Computed values

Formula  Symmetry  Functional  Result
BCCo2In2Rh4  I4/mmm, #139  DFT-PBEsol  c13 135.6 GPa; c33 375.8 GPa; c44 84.95 GPa; largest atomic spin magnetic moment 0.391 μ_B; Hill-averaged Poisson ratio 0.310; v_L (polycrystal) 5.897 km s⁻¹
CsPbSb  P6_3mc, #186  DFT-PBEsol  c13 12.82 GPa; c33 30.76 GPa; c44 12.73 GPa; Hill-averaged Poisson ratio 0.273; v_L (polycrystal) 2.372 km s⁻¹; v_t (polycrystal) 1.325 km s⁻¹
O4SiSr2  I4/mmm, #139  DFT-PBEsol  c13 88.70 GPa; c33 253.7 GPa; c44 74.48 GPa; Hill-averaged Poisson ratio 0.248; v_L (polycrystal) 6.896 km s⁻¹; v_t (polycrystal) 3.992 km s⁻¹
KRhS2  R3m, #160  DFT-PBEsol  c13 40.70 GPa; c33 98.46 GPa; c44 30.28 GPa; Hill-averaged Poisson ratio 0.282; v_L (polycrystal) 5.239 km s⁻¹; v_t (polycrystal) 2.886 km s⁻¹